Computed values

| Formula | Space group | Theory | Result | measured |
|---|---|---|---|---|
| CrB-type ThPt | - | isotropic Eliashberg theory in r2SCAN | isotropic Eliashberg T_c (r2SCAN) 0.0 K | superconducting temperature = 0.44 K (B_f) |
| trigonal Ta7Ru5 | No. 164 | DFT-r2SCAN | B_0 256 GPa | - |